r²SCAN predicts that ordered Cs0.5K0.5RbTe in P-3m1, trigonal has a hole mass (harmonic mean over directions) of 0.585 m_e, a shear modulus (Hill average) of 5.65 GPa, a Young's modulus (Hill average) of 14.89 GPa, an elastic constant C11 of 27.76 GPa and an elastic constant C12 of 19.43 GPa.

GLLB-SC gives PbMg2SiP4 in I-4, tetragonal a hole mass (harmonic mean over directions) of 0.394 m_e.

r²SCAN+rVV10 gives PbIn2F4 in I4/mmm, tetragonal a hole mass (harmonic mean over directions) of 1.755 m_e, a shear modulus (Hill average) of 17.63 GPa, a Young's modulus (Hill average) of 45.02 GPa, an elastic constant C11 of 55.51 GPa and an elastic constant C12 of 35.23 GPa.

GGA-PBEsol gives ordered CdS0.4Se0.4Te0.2 in Imm2, orthorhombic (remark: doubtful) a hole mass (harmonic mean over directions) of 0.170 m_e.

DFT-LDA predicts that AgLi4Cl5 in R3m, rhombohedral has a hole mass (harmonic mean over directions) of 2.098 m_e.

r²SCAN+rVV10 predicts that ordered Mg0.4Zn0.6S0.4Se0.6 in R3m, rhombohedral has a hole mass (harmonic mean over directions) of 0.457 m_e.

DFT-LDA predicts that CaGeF6 in Fm-3m, cubic (remark: doubtful) has a hole mass (harmonic mean over directions) of 4.482 m_e.

vdW-DF-cx predicts that ScAs3Te6 in R3m, rhombohedral has a hole mass (harmonic mean over directions) of 0.377 m_e.

r²SCAN gives ordered Na0.5Li0.5AlO2 in R-3m, rhombohedral (1/1 superlattice) a hole mass (harmonic mean over directions) of 2.103 m_e.

r²SCAN predicts that ScYN2 in R3m, rhombohedral has a hole mass (harmonic mean over directions) of 0.430 m_e.

GGA-PBEsol predicts that Bi2S2Te in C2/m has a hole mass (harmonic mean over directions) of 0.942 m_e.

r²SCAN predicts that Li3SbSe2S2 in Fmm2 (remark: doubtful) has a hole mass (harmonic mean over directions) of 0.762 m_e.

r²SCAN predicts that AlNa3AsP in C2/m, monoclinic (remark: doubtful) has a hole mass (harmonic mean over directions) of 1.561 m_e.

r²SCAN gives HgCa2SSe2 in Cmc21, orthorhombic a hole mass (harmonic mean over directions) of 0.973 m_e.

r²SCAN predicts that ordered K0.5Li0.5Se3At in R3, rhombohedral has a hole mass (harmonic mean over directions) of 0.622 m_e.

r²SCAN gives RbMgBiBr6 in P312 (remark: doubtful) a hole mass (harmonic mean over directions) of 7.810 m_e.